Computed values

CHGNet 0.3.0 (machine-learned potential) gives HgMg3N2O in P4/mmm a lowest optical phonon at the zone centre (negative if imaginary) of 89.57 cm⁻¹.